Calculated properties

MoOCl4 on 4H-SiC(0001) terminated by one OH group per surface Si atom (molecularly adsorbed at 1.02 per nm²) was studied in r²SCAN+rVV10 (remark: not checked against measurements; the gap nearly closes, so it's sensitive to the cell and method; an idealized termination), where its adsorbate binding energy E_b (more negative = stronger binding) equals -0.58 eV.
Within scalar-relativistic ωB97M-V, an isolated pair of neutral Kr and Nb atoms (lowest electronic state found, relative to the separate atoms) (remark: not checked against measurements) is found to have a V(r = 2.2 Å) of 1.597 eV, a V(r = 2.4 Å) of 0.575 eV, a V(r = 2.6 Å) of 0.173 eV and a V(r = 2.8 Å) of 0.039 eV.
Within PBE0-D3(BJ)/SMD//B3LYP-D4, Si–Cl bond cleavage in SiH3-Cl by F⁻ in aqueous solution (extra explicit waters: 3, etchant: 1 M, mechanism: associative) (remark: this method missed its lab check) is found to have a ΔG of the reactant complex vs. separated reactants (25 °C) of 31.0 kJ/mol, a free energy of the adduct intermediate relative to the isolated reactants at 25 °C of -23.2 kJ/mol and a ΔG_PC relative to isolated reactants (T = 25 °C) of -31.7 kJ/mol.
Within ωB97M-V/SMD//B3LYP-D4 with 12 explicit outer waters, the aqueous equilibrium C6H6O7²⁻ ⇌ C6H5O7³⁻ + H⁺ (ligand, in any protonation state: citrate) (remark: the method's mean absolute error on like measurements is 1.1 log units) is found to have a pKa value at 25 °C of 6.2 and a standard reaction free energy ΔG° at 25 °C of 35.1 kJ/mol.
The band of the symmetric C-H stretch of CH3 bonded to N (the higher in wavenumber of 2 such; one mode per cell) at the reacting site after the step Hf(NEtMe)4 → Hf(NEtMe)3* + NEtMe* on bare α-quartz SiO2(0001), closed by siloxane bridges (lateral cell size 1.4 nm²) was studied in r²SCAN+rVV10 (remark: such values missed their lab check in r2SCAN+rVV10; the product may have lower forms), where its ν̃_harm equals 3055 cm⁻¹, its band position with Morse anharmonic correction equals 2927 cm⁻¹ and its harmonic wavenumber ν̃ of the deuterated analogue (D instead of H) equals 2201 cm⁻¹.
Within optB88-vdW//rev-vdW-DF2, Ti(NH)F4 adsorbed on TiN(100) exposing both N and Ti atoms (remark: the same calculation in rev-vdW-DF2 missed its lab check) is found to have a ΔE_form (ref. Ti(s), HF(g), NH3(g), H2(g)) of -9.57 eV.
Li on the In site (Li_In) in ZnInGaO4 in R3m, No. 160 was studied in DD-RSH-CAM (remark: the host's gap may be too wide), where its (2+/+) CTL above the VBM equals 1.80 eV, its (2+/+) CTL below the CBM equals 2.67 eV, its (-/2-) CTL above the VBM equals 2.57 eV and its (-/2-) CTL below the CBM equals 1.90 eV.
Within HSE, P_Te in free-standing monolayer 2H-MoTe2 (remark: a charge is only barely stable) is found to have a favored charge state with the Fermi energy at the gap centre of -1 e, a highest stable charge state of 1 e and a minimum stable charge state of -1 e.
the aqueous-phase conversion of [Ga(H2O)6]³⁺ to [Ga(C2H2O2S)(H2O)4]⁺ by uptake of C2H2O2S²⁻ and loss of 2 H2O (ligand, in any protonation state: thioglycolate) was studied in PBE0-D3(BJ)/SMD//B3LYP-D4 with 12 explicit outer waters (remark: the same calculation in ωB97M-V/SMD missed its lab check; the method's mean absolute error on like measurements is 2.2 log units), where its decadic logarithm of the complexation constant at 25 °C equals 15.8.
The jump of one solute Cr atom into a neighboring Au vacancy in Au in Fm-3m (2.92 Å jump with fractional vector 0, 0.5, 0.5) was studied in r²SCAN + a wind-force scattering model (remark: this method missed its lab check), where its electron-wind parameter K = ρZ_wind for I ∥ jump vector, counted negative when the wind drives the atom along the electron flow equals -65 μΩ cm.
Within binary-encounter-Bethe (BEB) theory on Hartree-Fock orbitals with an ωB97M-V threshold, gaseous BMe(NEt2) (name: (diethylamido)(methyl)boron) (remark: not checked against measurements) is found to have a total electron impact ionisation cross-section at 50 eV of 16.6 Å², a total electron impact ionisation cross-section at 70 eV of 17.6 Å², a total electron impact ionisation cross-section at 100 eV of 17.2 Å², a total electron impact ionisation cross-section at 200 eV of 13.6 Å², a total electron impact ionisation cross-section at 500 eV of 7.93 Å² and a total electron impact ionisation cross-section at 1000 eV of 4.80 Å².
Within r²SCAN-D4//ωB97X-D3(BJ), an intermediate in the gas-phase ligand-exchange reaction TaI5 + AlH(CH3)2 → TaHI4 + Al(CH3)2I (singlet, with both the reactant and the product bonds) (remark: not checked against measurements) is found to have an enthalpy at 298 K with respect to the infinitely separated reactants of -131.3 kJ/mol.
Within HSE06 on r²SCAN geometries, an O atom (bonded to 1 Ga and 2 Zn; 2.34 Å from the defect) at an O vacancy holding two H (charge +2; as one H on metal and a hydroxyl; the missing O was bonded to 2 Ga and 1 Zn; nearest metals Ga at 1.4 Å, Zn at 1.9 Å, Ga at 2.3 Å, Zn at 3.6 Å and Zn at 3.6 Å) in amorphous GaZnO_x (Ga/Zn = 1/5) (remark: such values missed their lab check; a learned potential made the glass; includes a lasting rearrangement of the glass) is found to have a ¹⁷O quadrupolar coupling constant C_Q of -4.32 MHz.
the aqueous conversion of [Zn(C2H4NO2)2(H2O)2] (octahedral, singlet, ligand bound by 2 amine N and 2 carboxyl O) to [Zn(C2H4NO2)2(H2O)] (trigonal bipyramidal, singlet, ligand bound by 2 amine N and 2 carboxyl O) (balanced by liquid water; ligand, in any protonation state: glycinate) was studied in LC-ωPBE-D3(BJ)/SMD//B3LYP-D4 with no outer waters (remark: not checked against measurements), where its standard Gibbs energy difference (products − reactants) at 25 °C equals -8.3 kJ/mol.
the gas-phase dissociative ionization e⁻ + Ag(PMe3) → Ag + PMe3⁺ + 2 e⁻ was studied in PBE0-D3(BJ)//ωB97X-D3(BJ) (remark: not checked against measurements), where its thermochemical reaction threshold ΔE(0 K) equals 8.11 eV.
A hydroxyl's O at interstitial H (charge +1) in non-crystalline In–Ga–Zn oxide with [In]:[Ga]:[Zn] = 1:2:1 was studied in LAK on r²SCAN geometries (remark: such values missed their lab check; a learned potential made the glass; some sites include a lasting rearrangement of the glass), where its average magnitude of C_Q = e²qQ/h for ¹⁷O across 15 sites equals 6.18 MHz, its ¹⁷O NMR quadrupolar coupling magnitude abs(C_Q), lowest of 15 sites equals 5.12 MHz, its maximum magnitude of the ¹⁷O quadrupolar coupling constant C_Q over 15 sites equals 7.33 MHz and its spread (1 s.d.) in the absolute value of the nuclear quadrupole coupling constant C_Q of ¹⁷O among 15 sites equals 0.65 MHz.
Within harmonic transition-state theory on rev-vdW-DF2, the dissociation of adsorbed CH3C(CH2)(CH3)N into adsorbed CH3C(CH3)N and CH2 on the Si-terminated Mo3Si(110) surface (remark: this method missed its lab check on barriers) is found to have a log10 k_f(200 °C) in s⁻¹ of -0.7, a log10 k_f(300 °C) in s⁻¹ of 1.7, a log10 k_f(400 °C) in s⁻¹ of 3.4 and a log10 k_b (s⁻¹ per site, unit coverages) at 300 °C of 4.0.
Within r²SCAN+rVV10, HfCl4 adsorbed on a full inhibitor layer of (dimethylamino)trimethylsilane (bound by SiMe3(NMe2) + H* → SiC3H9* + C2H7N; 2.7 per nm²), less one molecule per cell, on native oxide of molybdenum, modeled as amorphous MoO3 with 4.1 OH per nm² (lateral cell area: 1.46 nm²) (remark: one patch of a glass that a learned potential made) is found to have a shortest distance from the molecule's Hf to the surface's O of 2.19 angstrom, an elevation of the precursor's Hf above the highest non-hydrogen atom of the undisturbed layer of -1.5 angstrom and a q_Bader of the adsorbed molecule of -0.04 e.
the reaction SiOCH(CH2N(CH3)2)(CH3)* → dmap* + Si* on Ni/Si-terminated NiSi(010) (axes b < a < c) (dmap: 1-dimethylamino-2-propoxide) was studied in harmonic transition-state theory on RPBE//rev-vdW-DF2, where its log10 k_f(200 °C) in s⁻¹ equals 3.3, its log10 k_f(300 °C) in s⁻¹ equals 4.9, its log10 k_f(400 °C) in s⁻¹ equals 6.0 and its log10 k_b (s⁻¹ per site, unit coverages) at 300 °C equals 4.3.
SiMe3(OMe) adsorbed on bare C54-TiSi2(001) (coverage 0.64 per nm², reacted: split into SiC3H9 (on Si and Ti) and CH3O (on Ti), 1 Si-O bond opened) was studied in rev-vdW-DF2 (remark: not checked against measurements; the thin slab distorts; the surface is metastable, as it has a lower form; other products may be lower), where its adsorption energy with surface reaction, referenced to the gas-phase molecule (exothermic negative) equals -1.54 eV.
the isolated neutral Cu–W diatomic system (lowest state found, E(AB) − E(A) − E(B)) was studied in scalar-relativistic Hartree-Fock (remark: not checked against measurements), where its V(r = 0.35 Å) equals 7594.9 eV, its V(r = 0.4 Å) equals 5112.3 eV, its V(r = 0.45 Å) equals 3567.7 eV, its V(r = 0.5 Å) equals 2558.1 eV, its V(r = 0.6 Å) equals 1366.5 eV and its V(r = 0.7 Å) equals 738.4 eV.
nitrogen incorporated in place of oxygen in an amorphous In-Ga-O network (In-to-Ga ratio of 2 to 1) (at an O position whose bonds to In were 2.12, 2.15, 2.24 and 2.26 Å long before the defect was created) was studied in HISS (remark: a learned potential made the glass; not checked against measurements, and a related check on crystals missed; a single hole may be bound too weakly; one site in one model), where its (+/0) CTL below the CBM equals 0.45 eV, its (0/-) CTL below the CBM equals 1.00 eV, its (+/0) CTL above the VBM equals 2.85 eV and its (0/-) CTL above the VBM equals 2.30 eV.
Within r²SCAN+rVV10, layered hexagonal (held flat) GaN with Mg on 16.7% of the cation sites and Nb on 8.33% of the cation sites (stress-free, one quasi-random Ga36Mg8Nb4N48 cell) (remark: not checked against measurements) is found to have an energy relative to the wurtzite phase of 315.7 meV per formula unit.
interstitial hydrogen in amorphous indium gallium zinc oxide (In:Ga:Zn = 3:1:2) (sample #2, 168 atoms) was studied in r²SCAN (remark: a learned potential made the glass; the activation energy is too high, to judge by measurements), where its effective long-range hopping barrier with the deepest site as energy zero, charge +1 equals 1.62 eV.
An In atom (bonded to 5 O and 1 H; to 5 O without the defect; 1.90 Å from the defect) at interstitial H (charge -1; as H on metal; nearest metals In at 1.8 Å, In at 1.9 Å, Ga at 2.7 Å, Ga at 3.2 Å and In at 3.4 Å) in non-crystalline In–Ga–Zn oxide with [In]:[Ga]:[Zn] = 2:2:1 was studied in r²SCAN (remark: such values missed their lab check, which had only other elements; a learned potential made the glass; usually not the lowest form at this charge), where its C_Q(¹¹⁵In) equals 193 MHz and its quadrupole asymmetry parameter η equals 0.58.
The reaction [C4H12NSi]H* + Ru(EtCp)2 → [C4H12NSi]Ru(EtCp)* + EtCpH (Ru(EtCp)2 = bis(ethylcyclopentadienyl)ruthenium) at a full inhibitor layer of bis(dimethylamino)dimethylsilane (bound by SiMe2(NMe2)2 + 2 H* → SiC4H13N* + C2H7N; 2.0 per nm²), less one molecule per cell, on amorphous WO3 with an OH density of 4.1 nm⁻², as a model of native W oxide (lateral cell area: 1.46 nm²) was studied in optB88-vdW//r²SCAN+rVV10 (remark: not checked against measurements; one patch of a glass that a learned potential made), where its ΔE_TS (vs. separated reactants) equals 2.10 eV, its activation barrier from the adsorbed state equals 3.50 eV and its ΔE_r for forming the adsorbed products from the non-interacting reactants equals 1.13 eV.
Within RPBE ΔSCF on r²SCAN+rVV10 geometries, a C atom (bonded to 2 H, C and Ru; one of 2 alike) of intact adsorbed tricarbonyl(2,3-dimethylbutadiene)ruthenium on pristine Ru(0001) (areal coverage of 0.99 per square nanometer) (remark: not checked against measurements; at best metastable, as a reacted form is lower; a charge-transfer final state, so the main line may lie higher) is found to have a core-level C 1s binding-energy shift (relative to C bonded to 2 H, C and Ru in gaseous Ru(dmbd)(CO)3, after adding the adsorbate-free surface's work function) of -1.14 eV.
A Si atom (bonded to 1 H at 1.48 Å and 3 N at 1.65 to 1.78 Å; bonded to the added H; 2.1 Å into the amorphous Si3N4 from the interface at the metal face (0001) of Al0.25Ga0.75N) at interstitial H (charge -1; 0.9 Å into the amorphous Si3N4 from the interface at the metal face (0001) of Al0.25Ga0.75N) in a stack of Si3N4/Al0.25Ga0.75N stack with interfaces on the polar Al0.25Ga0.75N faces was studied in r²SCAN ΔSCF on HSE06 geometries (remark: atoms' shifts narrowly missed their lab check; one small model of the interface; a bond of the stack has broken; the frozen core made Si's shifts 12% too large in test molecules), where its Si 2p CLS vs. mean BE inside defect-free a-Si3N4 equals -1.11 eV.
Within r²SCAN, an interstitial H atom adjacent to Si on the Ga site (H_i–Si_Ga) in monoclinic Ga2O3 (charge 0, at a 4-fold site of Ga, C1 symmetry, local vibrational mode: the 3rd highest of 5, a bend or wag of H across its bonds to Si and Ga) is found to have a ν_harm of 1204 cm⁻¹ and a harmonic frequency with the defect's H replaced by D of 897 cm⁻¹.
the step in which adsorbed Al(C2H5)3Cl and adsorbed RuCl(CO)3 react to give adsorbed Al(C2H5)2Cl and adsorbed Ru(C2H5)Cl(CO)3 on Al-terminated RuAl(100) was studied in harmonic transition-state theory on RPBE//rev-vdW-DF2 (remark: the barrier may be too low, as DFT didn't follow the whole path; the barrier may be far too high, as the path may not begin at the reactant's lowest pose; an earlier saddle may be higher), where its log10 k_b (s⁻¹ per site, unit coverages) at 300 °C equals -2.9.
Within rev-vdW-DF2, an adatom of O on free-standing monolayer MoS2 (2H) under 2% biaxial compression (remark: not checked against measurements) is found to have a binding energy of the free neutral atom to the sheet (positive if bound) of 3.62 eV.
A Si atom (bonded to 1 H at 1.53 Å, 1 O at 1.70 Å and 3 Si at 2.43 to 2.53 Å; bonded to the added H; 0.2 Å into the Si from the Si/SiO2 interface at the channel's upper face) at interstitial H (charge -1; 0.9 Å into the amorphous SiO2 from the Si/SiO2 interface at the channel's upper face) in a stack of HfO2/SiO2 on Si(001) was studied in PBEsol ΔSCF on HSE06 geometries (remark: atoms' shifts narrowly missed their lab check; one small model of the interface; the frozen core made Si's shifts 12% too large in test molecules), where its ΔE_B(Si 2p) referenced to the mean E_B inside the Si without the defect equals 0.35 eV, its initial-state Si 2p CLS vs. the mean line of the defect-free Si interior equals -0.01 eV and its total minus initial-state Si 2p binding energy shift, both relative to the interior average of the defect-free Si equals 0.36 eV.